In-Ga-Zn oxide (amorphous, 10:1:1 metal atomic ratio), In atom (bonded to 6 O; 2.70 Å from the defect) at an O vacancy holding two H (charge +2; as one H on metal and a hydroxyl; the missing O was bonded to 2 Ga and 1 Zn; nearest metals Ga at 1.8 Å, Zn at 1.9 Å, Ga at 2.8 Å, Ga at 3.2 Å and In at 3.5 Å); HSE06 on r²SCAN geometries (remark: such values missed their lab check, which had only other elements; a learned potential made the glass); ¹¹⁵In NMR quadrupolar coupling parameter C_Q -397 MHz
In-Ga-Zn oxide (amorphous, 5:1:6 metal atomic ratio), In atom (bonded to 5 O; 3.91 Å from the defect) at an O vacancy holding one H (charge -1; as H on metal; the missing O was bonded to 2 In and 2 Zn; nearest metals Zn at 2.0 Å, In at 2.0 Å, Zn at 2.2 Å, In at 2.4 Å and Zn at 3.1 Å); HSE06 on r²SCAN geometries (remark: such values missed their lab check, which had only other elements; a learned potential made the glass; it may ionize in a larger cell; metals trap two of the electrons, and in HSE06 such forms are almost never as stable as charge +1); ¹¹⁵In NMR quadrupolar coupling parameter C_Q -129 MHz
amorphous oxide of In and Ga in the atomic ratio 3:1, In atom (bonded to 6 O; 3.04 Å from the defect) at interstitial H (charge +1; as a hydroxyl; nearest metals Ga at 2.5 Å, In at 2.6 Å, In at 2.9 Å, In at 3.0 Å and In at 3.1 Å); r2SCAN (remark: such values missed their lab check, which had only other elements; a learned potential made the glass); ¹¹⁵In NMR quadrupolar coupling parameter C_Q -306 MHz; ηQ 0.50
In-Ga-Zn oxide (amorphous, 3:1:1 metal atomic ratio), In atom (bonded to 6 O; 3.54 Å from the defect) (the higher in coupling of 2 such) at an O vacancy with one H 2.1 Å away (charge -1; as H on metal; the missing O was bonded to 1 In and 3 Zn; the metals nearest to the vacant site are Zn at 1.6 Å, Zn at 1.9 Å, In at 2.0 Å, Zn at 2.7 Å and Zn at 3.3 Å); LAK on r²SCAN geometries (remark: such values missed their lab check, which had only other elements; a learned potential made the glass; it may ionize in a larger cell; metals trap two of the electrons, and in HSE06 such forms are almost never as stable as charge +1); ¹¹⁵In NMR quadrupolar coupling parameter C_Q 216 MHz
amorphous In-Ga oxide (In:Ga = 1:2), In atom (bonded to 6 O at 2.10 to 2.36 Å), defect-free, quenched sample 7; r²SCAN with semicore states (remark: such values missed their lab check, which had only other elements; a learned potential made the glass); ¹¹⁵In NMR quadrupolar coupling parameter C_Q 283 MHz
amorphous In-Zn oxide (In:Zn = 1:2), In atom (bonded to 5 O; 2.54 Å from the defect) at an O vacancy holding two H (charge +2; as one H on metal and a hydroxyl; the missing O was bonded to 1 In and 3 Zn; nearest metals Zn at 1.9 Å, Zn at 2.0 Å, In at 2.2 Å, Zn at 2.2 Å and Zn at 2.8 Å); HSE06 on r²SCAN geometries (remark: such values missed their lab check, which had only other elements; a learned potential made the glass); ¹¹⁵In NMR quadrupolar coupling parameter C_Q 221 MHz
amorphous oxide of In and Ga in the atomic ratio 1:1, In atom (neighbours O at 2.08, 2.10, 2.12, 2.16 and 2.17 Å; nearest metal Ga at 3.26 Å; 1.92 Å from the defect) at an O vacancy (charge +2; the missing O was bonded to 1 In and 2 Ga; nearest metals Ga at 1.8 Å, In at 1.9 Å, Ga at 2.9 Å, Ga at 3.2 Å and In at 3.7 Å); LAK on r²SCAN geometries (remark: such values missed their lab check, which had only other elements; a learned potential made the glass); ¹¹⁵In NMR quadrupolar coupling parameter C_Q 317 MHz; ηQ 0.35
amorphous oxide of In and Ga in the atomic ratio 2:1, In atom (bonded to 6 O; to 5 O without the defect; 2.72 Å from the defect) at an O vacancy holding one H (charge +1; as H on metal; the missing O was bonded to 2 In and 2 Ga; nearest metals Ga at 1.8 Å, Ga at 2.6 Å, In at 2.7 Å, Ga at 3.5 Å and Ga at 3.5 Å); HSE06 on r²SCAN geometries (remark: such values missed their lab check, which had only other elements; a learned potential made the glass; includes a lasting rearrangement of the glass); ¹¹⁵In NMR quadrupolar coupling parameter C_Q -430 MHz
In-Ga-Zn oxide (amorphous, 1:4:1 metal atomic ratio), In atom (bonded to 5 O; 3.74 Å from the defect) at interstitial H (charge -1; as H on metal; nearest metals Ga at 1.6 Å, Zn at 2.4 Å, Ga at 2.8 Å, Zn at 2.9 Å and Ga at 3.0 Å); r2SCAN (remark: such values missed their lab check, which had only other elements; a learned potential made the glass; usually not the lowest form at this charge); ¹¹⁵In NMR quadrupolar coupling parameter C_Q -270 MHz; ηQ 0.84
In-Ga-Zn oxide (amorphous, 4:1:1 metal atomic ratio), In atom (bonded to 4 O; to 5 O without the defect; 2.04 Å from the defect) at an O vacancy with one H 2.5 Å away (charge -1; as H on metal; the missing O was bonded to 4 In; the metals nearest to the vacant site are In at 1.9 Å, In at 2.0 Å, In at 2.0 Å, In at 2.4 Å and In at 3.7 Å); LAK on r²SCAN geometries (remark: such values missed their lab check, which had only other elements; a learned potential made the glass; the structure isn't a minimum in HSE06; it may ionize in a larger cell; metals trap two of the electrons, and in HSE06 such forms are almost never as stable as charge +1; includes a lasting rearrangement of the glass); ¹¹⁵In NMR quadrupolar coupling parameter C_Q 180 MHz
In-Ga-Zn oxide (amorphous, 3:1:2 metal atomic ratio), In atom (bonded to 5 O; 3.19 Å from the defect) at interstitial H (charge -1; as H on metal; nearest metals In at 1.9 Å, In at 2.0 Å, Zn at 2.3 Å, Zn at 2.8 Å and In at 3.2 Å); HSE06 on r²SCAN geometries (remark: such values missed their lab check, which had only other elements; a learned potential made the glass; usually not the lowest form at this charge); ¹¹⁵In NMR quadrupolar coupling parameter C_Q -147 MHz
In-Ga-Zn oxide (amorphous, 2:1:2 metal atomic ratio), In atom (bonded to 4 O and 1 H; to 5 O without the defect; 1.89 Å from the defect) at interstitial H (charge -1; as H on metal; nearest metals Zn at 1.6 Å, In at 1.9 Å, Ga at 3.4 Å, Zn at 3.5 Å and Zn at 3.5 Å); HSE06 on r²SCAN geometries (remark: such values missed their lab check, which had only other elements; a learned potential made the glass; usually not the lowest form at this charge); ¹¹⁵In NMR quadrupolar coupling parameter C_Q -223 MHz
amorphous oxide of In and Zn in the atomic ratio 5:1, In atom (bonded to 5 O; to 6 O without the defect; 2.28 Å from the defect) at an O vacancy (charge 0; the missing O was bonded to 4 In; nearest metals In at 1.9 Å, In at 1.9 Å, In at 2.3 Å, In at 2.4 Å and In at 3.8 Å); LAK on r²SCAN geometries (remark: such values missed their lab check, which had only other elements; a learned potential made the glass; it may ionize in a larger cell); ¹¹⁵In NMR quadrupolar coupling parameter C_Q 268 MHz
In-Ga-Zn oxide (amorphous, 3:2:1 metal atomic ratio), In atom (bonded to 5 O; 3.62 Å from the defect) at an O vacancy (charge 0; the missing O was bonded to 1 In, 1 Ga and 1 Zn; nearest metals Zn at 1.5 Å, Ga at 1.7 Å, In at 2.5 Å, In at 3.1 Å and Ga at 3.4 Å); r2SCAN (remark: such values missed their lab check, which had only other elements; a learned potential made the glass); ¹¹⁵In NMR quadrupolar coupling parameter C_Q 196 MHz; ηQ 0.61
amorphous In2O3, In atom (neighbours O at 1.99, 2.08, 2.11, 2.23 and 2.36 Å; nearest metal In at 3.24 Å; 2.27 Å from the defect) at an O vacancy (charge +2; the missing O was bonded to 3 In; nearest metals In at 2.3 Å, In at 2.3 Å, In at 2.6 Å, In at 3.0 Å and In at 3.5 Å); r2SCAN (remark: such values missed their lab check, which had only other elements; a learned potential made the glass; includes a lasting rearrangement of the glass); ¹¹⁵In NMR quadrupolar coupling parameter C_Q -382 MHz; ηQ 0.58
In-Ga-Zn oxide (amorphous, 5:1:3 metal atomic ratio), In atom (bonded to 5 O; 3.43 Å from the defect) at an O vacancy holding two H (charge 0; as two H on metals; the missing O was bonded to 2 In and 2 Zn; nearest metals In at 2.1 Å, Zn at 2.3 Å, In at 2.4 Å, Zn at 2.6 Å and Zn at 3.7 Å); LAK on r²SCAN geometries (remark: such values missed their lab check, which had only other elements; a learned potential made the glass; the sign means little, as η is near 1); ¹¹⁵In NMR quadrupolar coupling parameter C_Q -178 MHz